DFT results

MS2 run on Y2ScAlO6 (P-6m2), P = 6 GPa finished: CBM effective mass = 0.88 m0
DFT (PBEsol) run on YLuF6 (P2/m) finished: lattice constant a = 4.296 Å, b-axis length = 3.892 Å, unit-cell parameter c = 6.740 Å, ρ = 5.569 g cm⁻³, average nearest-neighbour interatomic distance = 2.214 Å, lattice parameter β (conventional cell) = 90.03 °
PET-MAD-S 1.6 (machine-learned potential) run on HfZr2TiN4 (Pmm2), uniaxial strain ε = +1.5% along [100] finished: E(ε) − E(0) = 2.348 meV per atom, uniaxial stress (tension positive) = 4.379 GPa
r2SCAN meta-GGA run on HfTi3O8 (Pmmm), uniaxial strain ε = -0.8% along [010] finished: V/N = 10.9 Å³/atom
DFT-LDA run on NbPt2Si3 (Pmc21) finished: V/N = 14.9 Å³/atom
GW (G0W0 from PBEsol) run on HfGeO4 (Cmmm), +3% (001) biaxial strain finished: theoretical lowest direct band-gap energy E_dir = 3.427 eV
rev-vdW-DF2 run on Ge2VSbTe5 (P3m1), -2.25% (0001) biaxial strain finished: near-Fermi-level density of states (DOS, window half-width ≈ 0.2 eV) = 0.471 states/eV per atom, spin polarization P close to the Fermi level = 91.28 %, maximum local spin moment = 2.079 μ_B, E(ε) − E(0) = 7.613 meV per atom, avg. in-plane stress (+ = tension) = -1.903 GPa
DFT-LDA run on In2ScAlN4 (R3m), biaxially strained by +1% in the (0001) plane, cell otherwise fixed finished: theoretical lowest direct band-gap energy E_dir = 1.563 eV